Computed values

compound & space group & functional & remark & result \\
\hline
monoclinic zinc diarsenide & - & r²SCAN & - & lattice thermal conductivity along a at 300 K by the Boltzmann equation in r2SCAN 9.68 W/(m K); lattice thermal conductivity along b at 300 K by the Boltzmann equation in r2SCAN 9.36 W/(m K); lattice thermal conductivity along c at 300 K by the Boltzmann equation in r2SCAN 12.29 W/(m K); free path beyond which half of the heat is carried at 300 K by the Boltzmann equation in r2SCAN 195.1 nm; mean lattice thermal conductivity with one isotope of each element at 300 K by the Boltzmann equation in r2SCAN 10.53 W/(m K); share of the heat-carrying phonons' scattering that is by four-phonon collisions at 300 K by the Boltzmann equation in r2SCAN 6.9 % \\
orthorhombic Ba2CdAsP & Cmc21 & r²SCAN+rVV10 & - & lattice thermal conductivity along a at 300 K by the Boltzmann equation in r2SCAN 2.42 W/(m K); lattice thermal conductivity along b at 300 K by the Boltzmann equation in r2SCAN 1.16 W/(m K); lattice thermal conductivity along c at 300 K by the Boltzmann equation in r2SCAN 1.67 W/(m K); free path beyond which half of the heat is carried at 300 K by the Boltzmann equation in r2SCAN 36.7 nm; mean lattice thermal conductivity with one isotope of each element at 300 K by the Boltzmann equation in r2SCAN 1.76 W/(m K); share of the heat-carrying phonons' scattering that is by four-phonon collisions at 300 K by the Boltzmann equation in r2SCAN 5.8 % \\
chalcopyrite CuBS2 & - & r²SCAN & - & lattice thermal conductivity along a at 300 K by the Boltzmann equation in r2SCAN 10.99 W/(m K); lattice thermal conductivity along b at 300 K by the Boltzmann equation in r2SCAN 10.99 W/(m K); lattice thermal conductivity along c at 300 K by the Boltzmann equation in r2SCAN 12.80 W/(m K); free path beyond which half of the heat is carried at 300 K by the Boltzmann equation in r2SCAN 220.7 nm; mean lattice thermal conductivity with one isotope of each element at 300 K by the Boltzmann equation in r2SCAN 11.76 W/(m K); share of the heat-carrying phonons' scattering that is by four-phonon collisions at 300 K by the Boltzmann equation in r2SCAN 8.1 % \\
triclinic Ca3As2O6 & P-1 & r²SCAN & - & lattice thermal conductivity along a at 300 K by the Boltzmann equation in r2SCAN 2.11 W/(m K); lattice thermal conductivity along b at 300 K by the Boltzmann equation in r2SCAN 1.51 W/(m K); lattice thermal conductivity along c at 300 K by the Boltzmann equation in r2SCAN 2.16 W/(m K); free path beyond which half of the heat is carried at 300 K by the Boltzmann equation in r2SCAN 21.2 nm; mean lattice thermal conductivity with one isotope of each element at 300 K by the Boltzmann equation in r2SCAN 1.91 W/(m K); share of the heat-carrying phonons' scattering that is by four-phonon collisions at 300 K by the Boltzmann equation in r2SCAN 6.5 % \\
trigonal RbSn3Sb3 & P3m1 & r²SCAN+rVV10 & without scattering by electrons; metallic, and in good metals electrons carry most of the heat; the lattice part leaves out scattering by electrons, so may be too high & lattice thermal conductivity along a at 300 K by the Boltzmann equation in r2SCAN 1.29 W/(m K); lattice thermal conductivity along b at 300 K by the Boltzmann equation in r2SCAN 1.29 W/(m K); lattice thermal conductivity along c at 300 K by the Boltzmann equation in r2SCAN 0.62 W/(m K); mean lattice thermal conductivity with one isotope of each element at 300 K by the Boltzmann equation in r2SCAN 1.08 W/(m K); lattice thermal conductivity in its best direction at 300 K by the Boltzmann equation in r2SCAN 1.29 W/(m K) \\
monoclinic PbSn2GeTe4 & Cm & r²SCAN+rVV10 & - & lattice thermal conductivity along a at 300 K by the Boltzmann equation in r2SCAN 1.14 W/(m K); lattice thermal conductivity along b at 300 K by the Boltzmann equation in r2SCAN 1.22 W/(m K); lattice thermal conductivity along c at 300 K by the Boltzmann equation in r2SCAN 1.08 W/(m K); free path beyond which half of the heat is carried at 300 K by the Boltzmann equation in r2SCAN 5.4 nm; mean lattice thermal conductivity with one isotope of each element at 300 K by the Boltzmann equation in r2SCAN 1.15 W/(m K); share of the heat-carrying phonons' scattering that is by four-phonon collisions at 300 K by the Boltzmann equation in r2SCAN 15.9 % \\
Gd2TiO5 & Pnma & r²SCAN & without scattering by spins & lattice thermal conductivity along a at 300 K by the Boltzmann equation in r2SCAN 5.25 W/(m K); lattice thermal conductivity along b at 300 K by the Boltzmann equation in r2SCAN 9.37 W/(m K); lattice thermal conductivity along c at 300 K by the Boltzmann equation in r2SCAN 5.51 W/(m K); mean lattice thermal conductivity with one isotope of each element at 300 K by the Boltzmann equation in r2SCAN 6.76 W/(m K); lattice thermal conductivity in its best direction at 300 K by the Boltzmann equation in r2SCAN 9.37 W/(m K) \\
triclinic CrWO4 & P-1 & r²SCAN & without scattering by spins & lattice thermal conductivity along a at 300 K by the Boltzmann equation in r2SCAN 21.61 W/(m K); lattice thermal conductivity along b at 300 K by the Boltzmann equation in r2SCAN 24.71 W/(m K); lattice thermal conductivity along c at 300 K by the Boltzmann equation in r2SCAN 24.97 W/(m K); mean lattice thermal conductivity with one isotope of each element at 300 K by the Boltzmann equation in r2SCAN 24.03 W/(m K); lattice thermal conductivity in its best direction at 300 K by the Boltzmann equation in r2SCAN 26.03 W/(m K) \\